Relaxed structures from a DFT study of an adlayer of tmeda on Al-terminated NiAl(100)

They can include metastable forms and reference structures, such as a clean host or a free molecule. Learned potentials proposed many of the starting structures, and made any amorphous part.

A slab (Al72C36H96N12Ni54), relaxed in rev-vdW-DF2 with the first 72 atoms held:
270
Lattice="12.2214 0 0 0 12.2214 0 0 0 30" pbc="T T F"
Al 2.037 0 6
Al 6.111 0 6
Al 10.184 0 6
Al 0 2.037 6
Al 4.074 2.037 6
Al 8.148 2.037 6
Al 2.037 4.074 6
Al 6.111 4.074 6
Al 10.184 4.074 6
Al 0 6.111 6
Al 4.074 6.111 6
Al 8.148 6.111 6
Al 2.037 8.148 6
Al 6.111 8.148 6
Al 10.184 8.148 6
Al 0 10.184 6
Al 4.074 10.184 6
Al 8.148 10.184 6
Ni 0 0 7.44
Ni 4.074 0 7.44
Ni 8.148 0 7.44
Ni 2.037 2.037 7.44
Ni 6.111 2.037 7.44
Ni 10.184 2.037 7.44
Ni 0 4.074 7.44
Ni 4.074 4.074 7.44
Ni 8.148 4.074 7.44
Ni 2.037 6.111 7.44
Ni 6.111 6.111 7.44
Ni 10.184 6.111 7.44
Ni 0 8.148 7.44
Ni 4.074 8.148 7.44
Ni 8.148 8.148 7.44
Ni 2.037 10.184 7.44
Ni 6.111 10.184 7.44
Ni 10.184 10.184 7.44
Al 2.037 0 8.881
Al 6.111 0 8.881
Al 10.184 0 8.881
Al 0 2.037 8.881
Al 4.074 2.037 8.881
Al 8.148 2.037 8.881
Al 2.037 4.074 8.881
Al 6.111 4.074 8.881
Al 10.184 4.074 8.881
Al 0 6.111 8.881
Al 4.074 6.111 8.881
Al 8.148 6.111 8.881
Al 2.037 8.148 8.881
Al 6.111 8.148 8.881
Al 10.184 8.148 8.881
Al 0 10.184 8.881
Al 4.074 10.184 8.881
Al 8.148 10.184 8.881
Ni 0 0 10.321
Ni 4.074 0 10.321
Ni 8.148 0 10.321
Ni 2.037 2.037 10.321
Ni 6.111 2.037 10.321
Ni 10.184 2.037 10.321
Ni 0 4.074 10.321
Ni 4.074 4.074 10.321
Ni 8.148 4.074 10.321
Ni 2.037 6.111 10.321
Ni 6.111 6.111 10.321
Ni 10.184 6.111 10.321
Ni 0 8.148 10.321
Ni 4.074 8.148 10.321
Ni 8.148 8.148 10.321
Ni 2.037 10.184 10.321
Ni 6.111 10.184 10.321
Ni 10.184 10.184 10.321
Al 2.038 -0.001 11.799
Al 6.1 0.022 11.755
Al 0.03 2.005 11.783
Al 4.072 2.036 11.805
Al 8.112 2.067 11.782
Al 2.063 4.051 11.762
Al 6.112 4.075 11.8
Al 10.171 4.097 11.756
Al 4.102 6.08 11.785
Al 8.141 6.111 11.808
Al 12.181 6.14 11.78
Al 6.136 8.125 11.765
Al 10.183 8.148 11.801
Al 2.024 8.17 11.754
Al 4.037 10.214 11.782
Al 8.177 10.153 11.785
Al 12.218 10.185 11.806
Al 10.211 12.2 11.765
Ni 8.161 0.006 13.119
Ni 10.173 2.043 13.099
Ni 0.009 4.078 13.116
Ni 2.019 6.115 13.094
Ni 4.085 8.154 13.117
Ni 6.097 10.189 13.096
Ni 4.136 0.018 13.325
Ni 6.078 1.996 13.344
Ni 2.056 2.075 13.349
Ni 4.06 4.039 13.346
Ni 8.208 4.093 13.327
Ni 10.137 6.072 13.346
Ni 0.056 8.167 13.321
Ni 2.002 10.143 13.346
Ni 6.118 6.153 13.358
Ni 8.126 8.11 13.355
Ni 10.2 10.227 13.354
Ni 12.204 12.184 13.353
Al 6.146 4.066 14.547
Al 10.216 8.142 14.549
Al 2.074 12.214 14.542
Al 10.117 0.103 14.623
Al 12.178 2.065 14.636
Al 10.284 3.988 14.61
Al 1.97 4.174 14.606
Al 4.021 6.138 14.644
Al 2.134 8.057 14.599
Al 6.038 8.253 14.623
Al 8.102 10.212 14.641
Al 6.21 12.132 14.605
Al 8.172 2.009 14.669
Al 0.015 6.083 14.658
Al 4.097 10.156 14.673
Al 4.066 2.026 14.776
Al 8.125 6.099 14.788
Al 12.209 10.168 14.779
H 9.561 4.618 16.93
H 1.467 8.699 16.903
H 0.317 0.063 16.989
H 5.567 0.617 16.951
N 4.048 2.085 17.003
H 2.19 3.098 17.039
H 4.333 4.17 16.971
N 8.104 6.147 17.023
H 8.448 8.221 16.996
N 12.213 10.207 17.012
H 2.076 1.331 17.137
H 6.103 5.467 17.146
H 6.287 7.232 17.115
H 10.385 11.274 17.097
H 5.832 3.2 17.189
H 9.922 7.21 17.196
H 10.222 9.505 17.163
H 1.802 11.282 17.163
H 3.982 0.021 17.426
H 12.106 8.145 17.433
C 2.647 2.2 17.483
C 4.769 3.29 17.469
H 7.97 4.088 17.455
C 6.71 6.299 17.52
C 8.865 7.328 17.486
C 10.822 10.353 17.514
C 0.749 11.393 17.468
C 4.683 0.857 17.577
C 8.707 4.896 17.582
C 0.613 8.961 17.562
H 1.572 5.551 17.755
H 9.319 1.345 18.01
H 11.491 2.233 18.146
H 5.285 9.354 18.067
H 7.44 10.301 18.304
H 0.605 4.269 18.514
H 2.635 2.294 18.577
H 4.656 3.403 18.559
H 3.673 6.132 18.615
H 6.71 6.35 18.618
H 8.764 7.44 18.578
H 10.825 10.427 18.61
H 0.665 11.498 18.562
C 1.235 5.147 18.724
C 5.213 0.928 19.009
C 9.286 4.946 18.994
H 10.134 5.65 19.01
C 1.205 9.005 18.97
H 2.05 9.714 18.987
H 8.804 0.044 19.103
C 9.348 0.999 19.059
H 6.045 1.65 19.052
H 1.659 8.002 19.131
C 5.269 9.078 19.136
C 11.6 1.91 19.198
H 9.729 3.942 19.172
H 0.587 5.918 19.201
H 4.7 8.142 19.24
H 5.67 12.153 19.205
H 2.718 0.051 19.335
H 0.428 1.603 19.354
H 6.808 4.083 19.432
H 10.893 8.246 19.351
C 7.494 10.007 19.368
N 10.73 0.787 19.455
N 2.387 4.755 19.517
C 3.402 5.781 19.626
N 6.63 8.874 19.605
H 8.539 9.735 19.599
H 8.806 1.731 19.693
H 4.717 9.862 19.696
H 11.413 2.794 19.849
H 7.241 10.907 19.974
N 4.264 1.286 20.067
N 8.385 5.321 20.088
H 4.306 5.359 20.1
N 0.31 9.369 20.07
H 3.097 6.673 20.219
C 3.252 0.261 20.272
C 7.375 4.304 20.348
C 11.459 8.411 20.277
H 1.356 3.277 20.555
H 11.837 7.424 20.629
H 3.688 11.527 20.641
C 10.945 0.152 20.742
H 7.816 3.356 20.728
C 2.067 4.091 20.772
H 10.3 11.479 20.794
H 11.983 11.99 20.753
H 6.263 7.313 20.929
C 6.761 8.298 20.934
H 2.513 0.611 21.012
H 10.763 8.798 21.04
H 2.996 3.625 21.144
H 6.664 4.68 21.103
H 9.845 6.412 21.137
H 7.835 8.093 21.089
H 5.696 2.354 21.179
H 1.864 10.276 21.164
C 4.975 1.535 21.311
C 9.158 5.568 21.298
C 1.063 9.537 21.305
H 0.761 5.709 21.384
H 9.763 4.685 21.604
H 1.536 8.586 21.645
H 5.538 0.64 21.663
H 8.405 11.939 21.696
H 11.431 1.894 21.942
C 1.444 4.986 21.86
C 10.794 0.996 22.018
H 6.531 10.19 21.963
H 4.262 1.819 22.101
H 8.481 5.825 22.128
C 6.272 9.131 22.134
H 0.392 9.89 22.104
H 4.673 6.966 22.169
N 9.439 1.446 22.331
H 2.242 5.583 22.366
N 4.833 9.063 22.391
C 8.536 0.338 22.593
H 1.855 2.5 22.848
N 0.663 4.24 22.846
H 11.206 0.387 22.867
H 7.549 0.729 22.88
C 4.434 7.756 22.893
H 4.697 11.087 22.944
H 6.843 8.815 23.045
H 3.347 7.739 23.059
H 10.148 3.191 23.25
H 11.614 5.864 23.248
C 4.431 10.095 23.335
H 8.901 11.904 23.421
C 9.466 2.357 23.465
C 1.47 3.253 23.55
H 3.341 10.062 23.485
H 8.459 2.762 23.649
C 0.038 5.157 23.789
H 4.937 7.507 23.858
H 2.338 3.713 24.079
H 0.849 2.734 24.295
H 4.918 9.973 24.331
H 9.814 1.857 24.4
H 0.787 5.747 24.367
H 11.641 4.597 24.506

A slab (Al72C36H96N12Ni54), relaxed in rev-vdW-DF2 with the first 72 atoms held:
270
Lattice="12.2214 0 0 0 12.2214 0 0 0 30" pbc="T T F"
Al 2.037 0 6
Al 6.111 0 6
Al 10.184 0 6
Al 0 2.037 6
Al 4.074 2.037 6
Al 8.148 2.037 6
Al 2.037 4.074 6
Al 6.111 4.074 6
Al 10.184 4.074 6
Al 0 6.111 6
Al 4.074 6.111 6
Al 8.148 6.111 6
Al 2.037 8.148 6
Al 6.111 8.148 6
Al 10.184 8.148 6
Al 0 10.184 6
Al 4.074 10.184 6
Al 8.148 10.184 6
Ni 0 0 7.44
Ni 4.074 0 7.44
Ni 8.148 0 7.44
Ni 2.037 2.037 7.44
Ni 6.111 2.037 7.44
Ni 10.184 2.037 7.44
Ni 0 4.074 7.44
Ni 4.074 4.074 7.44
Ni 8.148 4.074 7.44
Ni 2.037 6.111 7.44
Ni 6.111 6.111 7.44
Ni 10.184 6.111 7.44
Ni 0 8.148 7.44
Ni 4.074 8.148 7.44
Ni 8.148 8.148 7.44
Ni 2.037 10.184 7.44
Ni 6.111 10.184 7.44
Ni 10.184 10.184 7.44
Al 2.037 0 8.881
Al 6.111 0 8.881
Al 10.184 0 8.881
Al 0 2.037 8.881
Al 4.074 2.037 8.881
Al 8.148 2.037 8.881
Al 2.037 4.074 8.881
Al 6.111 4.074 8.881
Al 10.184 4.074 8.881
Al 0 6.111 8.881
Al 4.074 6.111 8.881
Al 8.148 6.111 8.881
Al 2.037 8.148 8.881
Al 6.111 8.148 8.881
Al 10.184 8.148 8.881
Al 0 10.184 8.881
Al 4.074 10.184 8.881
Al 8.148 10.184 8.881
Ni 0 0 10.321
Ni 4.074 0 10.321
Ni 8.148 0 10.321
Ni 2.037 2.037 10.321
Ni 6.111 2.037 10.321
Ni 10.184 2.037 10.321
Ni 0 4.074 10.321
Ni 4.074 4.074 10.321
Ni 8.148 4.074 10.321
Ni 2.037 6.111 10.321
Ni 6.111 6.111 10.321
Ni 10.184 6.111 10.321
Ni 0 8.148 10.321
Ni 4.074 8.148 10.321
Ni 8.148 8.148 10.321
Ni 2.037 10.184 10.321
Ni 6.111 10.184 10.321
Ni 10.184 10.184 10.321
Al 6.11 0 11.798
Al 10.171 0.026 11.752
Al 4.1 2.005 11.78
Al 8.149 2.035 11.803
Al 12.191 2.068 11.785
Al 2.023 4.094 11.762
Al 6.133 4.056 11.761
Al 10.186 4.077 11.798
Al 4.037 6.14 11.78
Al 8.176 6.08 11.783
Al 12.217 6.111 11.809
Al 2.034 8.147 11.805
Al 10.213 8.128 11.761
Al 6.093 8.169 11.757
Al 0.029 10.147 11.784
Al 4.07 10.181 11.807
Al 8.11 10.216 11.783
Al 2.067 12.206 11.764
Ni 2.03 2.047 13.129
Ni 4.082 4.08 13.114
Ni 6.095 6.112 13.108
Ni 8.157 8.151 13.104
Ni 10.174 10.195 13.1
Ni 0.016 12.219 13.097
Ni 8.212 0.02 13.337
Ni 6.136 2.086 13.33
Ni 8.123 4.041 13.338
Ni 0.056 4.09 13.328
Ni 2.002 6.08 13.33
Ni 4.122 8.155 13.338
Ni 6.067 10.148 13.347
Ni 2.047 10.223 13.337
Ni 10.152 2.007 13.353
Ni 10.202 6.165 13.359
Ni 12.196 8.104 13.377
Ni 4.051 12.175 13.361
Al 6.141 0.008 14.535
Al 10.208 4.084 14.537
Al 1.959 0.087 14.62
Al 4.046 2.067 14.611
Al 2.131 4.011 14.634
Al 6.041 4.17 14.628
Al 8.099 6.134 14.64
Al 2.059 8.145 14.564
Al 6.214 8.065 14.597
Al 10.1 8.261 14.605
Al 10.3 12.139 14.586
Al 0.028 1.999 14.671
Al 4.089 6.069 14.673
Al 8.164 10.152 14.668
Al 12.185 10.212 14.651
Al 8.132 2.034 14.773
Al 12.218 6.088 14.796
Al 4.051 10.161 14.778
H 9.52 0.438 16.789
H 5.371 8.52 16.848
H 12.098 4.007 16.92
H 4.577 0.008 16.995
N 8.172 2.054 16.998
H 8.6 4.112 17.014
H 10.541 7.491 17.03
N 4.08 10.19 17
H 10.039 3.039 17.126
N 12.148 6.117 17.051
H 0.612 8.105 17.128
H 5.982 11.11 17.101
H 6.154 1.447 17.197
H 6.402 3.207 17.153
H 10.048 5.792 17.165
H 2.036 9.67 17.174
H 2.358 11.419 17.154
H 1.896 6.86 17.27
H 7.941 0.002 17.419
C 4.952 11.3 17.446
C 8.733 0.761 17.502
C 6.805 2.259 17.545
C 9.001 3.19 17.462
H 1.385 4.675 17.519
C 10.794 6.524 17.499
H 3.765 8.16 17.462
C 4.585 8.889 17.54
C 2.719 10.451 17.535
H 2.22 2.042 17.637
C 0.29 4.771 17.605
C 0.873 7.133 17.572
H 3.938 2.207 18.047
H 7.464 6.146 18.255
H 11.232 9.816 18.381
C 2.926 2.135 18.479
H 5.289 5.164 18.465
H 4.92 11.391 18.543
H 6.845 2.315 18.643
H 8.95 3.267 18.56
H 10.779 6.663 18.593
H 2.751 10.491 18.633
H 0.785 7.192 18.67
H 0.849 0.516 18.819
H 10.323 1.378 18.817
C 9.423 0.743 18.86
C 5.248 8.882 18.914
H 6.167 9.491 18.873
H 2.714 3.096 18.995
H 10.908 4.414 19
C 12.009 4.411 19.002
H 9.796 11.921 18.984
H 5.589 7.835 19.069
H 0.088 3.347 19.167
N 2.826 0.963 19.325
C 7.671 5.932 19.318
H 9.147 9.018 19.307
H 0.523 9.574 19.294
H 6.893 0.134 19.44
H 8.748 5.713 19.418
C 11.671 9.797 19.393
C 5.472 4.926 19.528
H 2.227 5.42 19.513
H 2.699 8.328 19.496
C 1.472 0.64 19.723
H 4.971 3.969 19.745
N 6.899 4.786 19.75
H 11.574 10.816 19.824
H 4.803 1.104 19.886
H 7.461 6.856 19.898
N 8.639 1.167 20.021
N 0.207 5.258 20.121
H 4.997 5.717 20.147
N 4.461 9.348 20.062
N 11.027 8.773 20.195
C 7.55 0.248 20.313
C 9.595 8.983 20.316
H 1.471 11.912 20.282
C 3.839 0.852 20.358
H 0.99 1.403 20.376
C 1.631 5.175 20.404
C 3.358 8.445 20.367
H 7.919 11.459 20.598
H 3.715 7.435 20.669
H 3.911 12.011 20.657
H 1.93 4.161 20.75
H 9.331 9.922 20.846
H 8.282 3.754 20.912
H 9.14 8.139 20.857
H 10.315 2.006 20.981
C 7.299 4.246 21.038
H 6.131 10.19 21.034
H 6.947 0.64 21.147
H 10.59 5.064 21.126
C 9.509 1.284 21.187
H 1.89 5.894 21.198
H 0.418 7.907 21.187
H 2.761 8.86 21.195
C 5.336 9.455 21.227
H 3.416 2.757 21.29
H 6.595 3.436 21.299
C 11.665 4.915 21.311
C 11.72 8.47 21.438
H 9.972 0.313 21.466
H 5.807 8.481 21.482
C 3.706 1.741 21.606
H 11.819 3.854 21.622
H 0.657 10.267 21.762
H 8.928 1.651 22.049
H 8.266 5.936 21.974
H 11.087 7.773 22.012
H 4.716 1.834 22.085
H 4.756 9.793 22.1
C 7.469 5.214 22.22
H 11.968 5.559 22.15
H 4.878 4.461 22.268
C 12.168 9.64 22.328
H 3.247 11.458 22.531
N 2.727 1.281 22.591
N 6.292 5.99 22.6
H 0.115 0.008 22.757
N 11.108 10.519 22.809
H 2.088 3.225 23.069
H 7.85 4.614 23.088
C 5.194 5.153 23.058
H 7.43 7.639 23.237
H 9.697 8.997 23.195
H 0.529 9.205 23.183
C 3.162 0.06 23.252
H 4.333 5.787 23.319
C 11.672 11.695 23.454
C 2.456 2.32 23.574
C 6.644 6.969 23.617
C 10.181 9.842 23.702
H 4.151 0.185 23.755
H 10.865 0.157 23.76
H 5.765 7.58 23.872
H 5.466 4.551 23.957
H 9.393 10.544 24.014
H 2.425 11.989 24.013
H 3.361 2.595 24.165
H 1.682 1.976 24.277
H 0.039 11.433 24.365
H 7.018 6.492 24.553
H 10.683 9.455 24.62

A slab (Al72C36H96N12Ni54), relaxed in rev-vdW-DF2 with the first 72 atoms held:
270
Lattice="12.2214 0 0 0 12.2214 0 0 0 30" pbc="T T F"
Al 2.037 0 6
Al 6.111 0 6
Al 10.184 0 6
Al 0 2.037 6
Al 4.074 2.037 6
Al 8.148 2.037 6
Al 2.037 4.074 6
Al 6.111 4.074 6
Al 10.184 4.074 6
Al 0 6.111 6
Al 4.074 6.111 6
Al 8.148 6.111 6
Al 2.037 8.148 6
Al 6.111 8.148 6
Al 10.184 8.148 6
Al 0 10.184 6
Al 4.074 10.184 6
Al 8.148 10.184 6
Ni 0 0 7.44
Ni 4.074 0 7.44
Ni 8.148 0 7.44
Ni 2.037 2.037 7.44
Ni 6.111 2.037 7.44
Ni 10.184 2.037 7.44
Ni 0 4.074 7.44
Ni 4.074 4.074 7.44
Ni 8.148 4.074 7.44
Ni 2.037 6.111 7.44
Ni 6.111 6.111 7.44
Ni 10.184 6.111 7.44
Ni 0 8.148 7.44
Ni 4.074 8.148 7.44
Ni 8.148 8.148 7.44
Ni 2.037 10.184 7.44
Ni 6.111 10.184 7.44
Ni 10.184 10.184 7.44
Al 2.037 0 8.881
Al 6.111 0 8.881
Al 10.184 0 8.881
Al 0 2.037 8.881
Al 4.074 2.037 8.881
Al 8.148 2.037 8.881
Al 2.037 4.074 8.881
Al 6.111 4.074 8.881
Al 10.184 4.074 8.881
Al 0 6.111 8.881
Al 4.074 6.111 8.881
Al 8.148 6.111 8.881
Al 2.037 8.148 8.881
Al 6.111 8.148 8.881
Al 10.184 8.148 8.881
Al 0 10.184 8.881
Al 4.074 10.184 8.881
Al 8.148 10.184 8.881
Ni 0 0 10.321
Ni 4.074 0 10.321
Ni 8.148 0 10.321
Ni 2.037 2.037 10.321
Ni 6.111 2.037 10.321
Ni 10.184 2.037 10.321
Ni 0 4.074 10.321
Ni 4.074 4.074 10.321
Ni 8.148 4.074 10.321
Ni 2.037 6.111 10.321
Ni 6.111 6.111 10.321
Ni 10.184 6.111 10.321
Ni 0 8.148 10.321
Ni 4.074 8.148 10.321
Ni 8.148 8.148 10.321
Ni 2.037 10.184 10.321
Ni 6.111 10.184 10.321
Ni 10.184 10.184 10.321
Al 6.1 0.019 11.763
Al 0.029 2.006 11.781
Al 4.069 2.033 11.811
Al 8.105 2.076 11.779
Al 2.054 4.049 11.767
Al 6.11 4.076 11.797
Al 10.169 4.098 11.758
Al 4.118 6.073 11.786
Al 8.151 6.119 11.809
Al 12.194 6.135 11.78
Al 6.131 8.127 11.766
Al 10.181 8.145 11.803
Al 2.016 8.171 11.752
Al 4.037 10.21 11.783
Al 8.17 10.161 11.781
Al 12.219 10.183 11.799
Al 2.041 12.219 11.805
Al 10.212 12.199 11.756
Ni 8.169 0.029 13.113
Ni 10.166 2.042 13.074
Ni 2.058 6.119 13.084
Ni 4.068 8.138 13.106
Ni 6.087 10.181 13.128
Ni 12.214 4.066 13.15
Ni 4.139 0.001 13.323
Ni 8.183 4.117 13.33
Ni 10.177 6.054 13.341
Ni 0.043 8.174 13.328
Ni 1.988 10.139 13.347
Ni 10.206 10.225 13.326
Ni 12.216 12.178 13.339
Ni 6.074 2.007 13.358
Ni 2.035 2.072 13.356
Ni 4.048 4.03 13.354
Ni 6.157 6.151 13.367
Ni 8.094 8.134 13.351
Al 6.127 4.078 14.541
Al 10.191 8.145 14.545
Al 10.126 0.103 14.603
Al 12.159 2.05 14.638
Al 10.244 3.963 14.628
Al 1.972 4.179 14.606
Al 0.055 6.09 14.626
Al 2.126 8.053 14.608
Al 6.004 8.229 14.632
Al 8.113 10.236 14.608
Al 6.219 12.148 14.617
Al 2.071 12.204 14.564
Al 8.182 2.022 14.675
Al 4.046 6.136 14.675
Al 4.08 10.145 14.668
Al 4.047 2.001 14.774
Al 8.18 6.129 14.795
Al 12.194 10.17 14.784
H 5.281 0.339 16.906
H 10.368 6.698 16.914
H 8.428 8.333 16.891
H 0.009 0.082 17.008
N 4.011 2.03 16.991
H 2.313 3.294 17.035
H 4.573 4.058 16.98
N 8.307 6.227 17.044
H 1.532 8.873 17.028
N 12.105 10.196 17.007
H 10.148 11.008 16.953
H 1.943 1.562 17.123
H 10.021 4.973 17.141
H 10.229 9.24 17.118
H 5.932 2.894 17.168
H 6.435 5.306 17.176
H 1.565 11.449 17.254
H 3.643 0.004 17.441
H 7.821 4.223 17.434
C 9.718 5.988 17.449
H 6.83 7.714 17.356
H 12.197 8.127 17.381
C 10.685 10.183 17.447
C 2.639 2.336 17.475
C 4.894 3.119 17.459
C 7.913 7.579 17.501
C 0.493 11.449 17.508
C 4.469 0.722 17.558
C 0.591 9.015 17.596
C 7.411 5.216 17.685
H 9.355 1.065 17.983
H 0.445 4.684 18.217
H 5.216 9.148 18.168
H 2.647 5.53 18.4
H 9.818 6.1 18.537
H 10.627 10.311 18.537
H 2.625 2.439 18.569
H 4.817 3.228 18.554
H 8.168 7.716 18.565
H 0.349 11.532 18.596
H 8.316 11.967 18.562
H 4 8.016 18.798
C 8.927 0.604 18.89
C 5.054 0.721 18.967
H 5.979 1.32 18.97
H 11.407 1.516 19.068
H 9.168 3.649 19.126
C 4.66 8.853 19.073
C 1.005 9.096 19.065
C 7.142 5.382 19.188
H 10.804 7.992 19.238
H 1.762 9.888 19.177
H 5.379 11.892 19.157
C 0.383 4.544 19.311
H 1.538 8.14 19.28
H 2.445 0.269 19.397
H 8.242 1.349 19.352
H 6.619 6.337 19.367
H 4.024 9.719 19.36
H 7.141 9.668 19.437
H 11.982 3.658 19.503
H 6.421 4.573 19.473
C 2.652 5.371 19.492
H 12.087 5.421 19.747
N 9.991 0.143 19.761
N 1.718 4.324 19.84
H 3.673 5.08 19.797
C 11.03 1.114 20.023
H 2.423 6.352 19.968
N 4.209 1.221 20.054
C 8.914 4.026 20.127
N 8.321 5.345 20.05
N 5.59 8.435 20.113
N 12.188 9.35 20.066
C 11.259 8.236 20.206
C 3.059 0.368 20.303
C 6.612 9.435 20.375
H 11.868 0.622 20.547
H 10.708 1.978 20.645
H 8.226 3.289 20.607
H 11.746 7.318 20.603
H 8.809 10.881 20.594
H 3.356 11.568 20.634
H 9.839 4.071 20.719
H 6.226 10.391 20.789
H 10.447 8.516 20.897
C 9.546 11.628 20.93
H 4.15 7.232 21.016
H 2.432 0.814 21.091
H 5.819 2.089 21.091
H 7.343 9.044 21.102
C 1.814 3.86 21.212
C 5 1.373 21.267
H 1.163 2.974 21.316
H 7.69 6.9 21.303
C 4.949 7.926 21.323
C 0.595 9.65 21.343
H 1.18 10.581 21.262
H 10.418 11.078 21.322
H 2.851 3.501 21.356
C 8.05 5.865 21.376
H 5.448 0.412 21.611
H 8.273 1.032 21.603
H 1.279 8.841 21.688
H 3.776 9.718 21.679
H 7.284 5.266 21.928
H 5.698 7.337 21.878
H 8.978 5.859 21.968
C 8.908 0.248 22.052
H 4.367 1.765 22.079
H 2.072 5.798 22.149
H 12.046 9.795 22.118
C 4.344 8.978 22.267
H 11.607 3.218 22.389
C 1.534 4.856 22.351
H 9.708 0.774 22.632
N 0.126 5.191 22.566
H 5.162 9.538 22.784
H 9.151 9.879 22.818
N 8.059 11.682 22.945
C 11.594 4.062 23.09
H 0.589 7.176 23.077
H 10.544 4.354 23.245
N 3.422 8.398 23.245
H 1.98 4.437 23.291
H 6.892 1.126 23.471
C 0.009 6.329 23.468
H 4.374 6.522 23.461
H 2.373 10.208 23.461
H 11.175 6.632 23.556
C 8.78 10.585 23.574
C 7.45 0.312 23.955
H 11.999 3.707 24.068
C 4.052 7.377 24.071
C 2.857 9.444 24.086
H 8.101 10.039 24.245
H 9.652 10.938 24.177
H 0.386 6.095 24.492
H 8.204 0.771 24.637
H 4.94 7.767 24.623
H 6.747 11.947 24.567
H 3.632 9.951 24.707
H 3.326 7.008 24.809
H 2.102 9.015 24.762
